First-principles data

single Au adatom on the Fe(100) surface by RPBE => d_min(adatom–Fe) at the saddle point of the lowest-energy hopping path 2.56 angstrom, saddle-point height over the outermost atom of the clean surface, lowest-energy hopping path 2.19 angstrom, net Bader charge at the saddle point of the lowest-energy hopping path -0.53 e, Hirshfeld spin moment (absolute value) of the diffusing adatom at the top of the lowest hopping barrier 0.20 μ_B